[revTPSS] Co3NiAl4 (Im-3m): magnetic moment = 0.14 μB/atom
[GLLB-SC] PbFCl-type SrFCl: theoretical band gap = 9.97 eV